Simulation summary

Crystal & Symmetry & System & Functional & q$_{Bader}$(Cd) at the transition state [e] & Cd magnetic moment at the saddle point [Bohr magnetons] & V$_{rel}$ (saddle point) [Å^3] & Shortest Cd-Ta interatomic distance at the saddle point [angstrom] & Shortest Cd-N interatomic distance at the saddle point [angstrom] \\
\hline
trigonal ditantalum nitride (Ta$_2$N) & P-31m, No. 162 & Cd$_{\mathrm{i}}$ diffusion & r²SCAN & -0.53 & 0 & 20.8 & 2.35 & 2.74 \\